DFT results

Within r2SCAN, MoPbO4 (I41md) (remark: doubtful: the cell and its end members may not have kept one structure) is found to have an alloy formation enthalpy from the P42/mnm parent compounds PbO₂ and MoO₂ of -180.6 meV per atom.